bare, unpassivated (001) surface of the monoclinic polymorph of HfO2, surface Hf atom (bonded to 5 O, and to N of the adsorbate; 0.6 Å below the adsorbate-free surface's top heavy atom; one of 2 alike) beside reacted Ta(NMe2)5 (split into C8H24N4Ta (on Hf and O) and C2H6N (on Hf)), θ = 0.95 nm⁻²; PBEsol ΔSCF on r²SCAN+rVV10 geometries (remark: its lab check passed, but had no case like this; the surface is metastable, as it has a lower form; includes a rearrangement of the slab; other products may be lower; less sure for a transition metal in a compound); Hf 4f7/2 BE shift from the substrate signal -0.44 eV